Calculated properties

| formula | symmetry | functional | result |
|---|---|---|---|
| Ga4AlN5 | I-4m2 | PET-OMat-S+D3(BJ) (machine-learned potential) | volume 11 Å³ per atom |
| BaAg2InSn | Imm2 | PET-OMat-S (machine-learned potential) | G<sub>Hill</sub> 10.85 GPa; Hill Young's modulus E<sub>H</sub> 30.02 GPa; Hill-averaged Poisson ratio 0.383; aggregate compressional wave velocity V<sub>P</sub> 2.879 km/s; transverse acoustic velocity v<sub>T</sub> in polycrystalline form 1.252 km/s; Debye temperature derived from elastic moduli 138.4 K |